cupric bromide in #12, nanosheet, number of layers: 3 by rev-vdW-DF2 => N(E) within ~0.2 eV of E_F 0.720 states/eV per atom
Ni4Pd4Rh in #139 by DFT (PBEsol) => a 7.932 angstrom, lattice parameter c 3.658 angstrom, volumetric mass density 11.02 g/cc, mean nearest-neighbour distance 2.581 angstrom, minimum interatomic distance 2.580 angstrom